DFT results

At the r2SCAN ΔSCF on r2SCAN+rVV10 geometries level, a surface Ir atom (bonded to 9 Ir, and to C and Al of the adsorbate; 0.2 Å above the adsorbate-free surface's top heavy atom) beside the adsorbed product of the step AlHMe2 → AlMe2* + H* on clean Ir(111) (areal coverage of 0.98 per square nanometer) (remark: its lab check passed, but had no case like this; the product may have lower forms) shows an Ir 4f7/2 core-level binding energy relative to EF (calibrated against one experimental peak) of 60.58 eV, a binding energy offset of the iridium 4f7/2 photoemission peak from the substrate's own peak of -0.23 eV, an initial-state component of the Ir 4f7/2 binding energy shift with respect to the substrate line of -0.41 eV and a final-state component of the Ir 4f7/2 CLS (referenced to the substrate line) of 0.18 eV.